InAgSrBa in Amm2; DFT-r2SCAN; real part of the relative permittivity at 633 nm -4.0; imaginary part of the relative permittivity at 633 nm 9.5
In3PtRh2La3 in P-62m; DFT-r2SCAN; real part of the relative permittivity at 633 nm 3.0; imaginary part of the relative permittivity at 633 nm 20
Ti2MgCaO6 in R3; DFT-r2SCAN; pressure coefficient of the band gap dE_g/dP 5.0 meV/GPa; calculated hydrostatic deformation potential of the gap (dE_g/dlnV) -0.77 eV; calculated logarithmic volume derivative of the minimum direct bandgap -0.70 eV; bulk modulus of elasticity 155 GPa
ZrInF5 in P21/c; r2SCAN shifted to the HSE06 gap; E_onset (direct absorption, α = 1/μm) 4.21 eV; calculated blueshift of the absorption onset from the bandgap 0.02 eV; E_onset (direct absorption, α = 10/μm) 4.24 eV; optical absorption coefficient for vertical transitions at a wavelength of 589 nm 0.00 per μm; ideal solar cell efficiency for a 0.5 μm thick absorber with direct absorption only 0.0 %
AuAg2SiSe4 in I-42m; r2SCAN+rVV10; shortest Si–Se distance 2.28 Å; shortest Au–Se distance 2.59 Å; shortest Ag–Se distance 2.60 Å
CuGe2P3 in Imm2; DFT-r2SCAN; band center ε_3p − EF of occupied P states -4.61 eV
CdKRbH4 in Cmcm; DFT-r2SCAN; energy above hull (E_hull) 17 meV atom⁻¹; crystal binding energy relative to isolated atoms 1.94 eV per atom; density 2.80 g/cm^3
PbRb2TeS in P21/m; r2SCAN + spin-orbit coupling; valence-band spin-splitting energy 0.00 meV; valence-band spin-splitting constant 0.00 eV Å; SOC-induced conduction-band spin splitting 0.00 meV; coefficient α of the linear-in-k spin splitting in the conduction band 0.00 eV Å
Ni5FeTi6 in P2/m; DFT-r2SCAN; magnetic moment 0.14 Bohr magnetons per atom
Pt5Pd5Mn2 in C2/m; DFT-r2SCAN; shortest Pd–Pt distance 2.73 Å; shortest Pt–Pt bond length 2.73 Å; shortest Mn–Pd distance 2.74 Å; shortest Mn–Pt distance 2.74 Å
NbTi2Hf in P4/mmm; DFT-r2SCAN; formation energy from the elements 0.04 eV per atom
Y3Pd3Al in Cmcm; DFT-r2SCAN; color coordinate L* 81; a* coordinate in CIELAB color space -2; b* (CIELAB color) 18; C* 19